Computed values

Mo(cht)(CO)3-dosed a-HfO2, 6.7 OH/nm², i.e. Mo(cht)(CO)3 → Mo(cht)(CO)2* + CO, reaction Mo(cht)(CO)2* + H2 → Mo(cht)(CO)(H2)* + CO (with further changes of bonds), slab cell with a surface area of 1.19 nm² / HSE06-D3(BJ)//r2SCAN+rVV10 (remark: not checked against measurements; one patch of a glass that a learned potential made; other bonds change too; the precursor's own reaction is doubtful; the reference surface relaxed to a lower form; the surface rearranged as it relaxed) / overall energy change of reaction from isolated reactants to isolated products 1.30 eV / product desorption energy 0.02 eV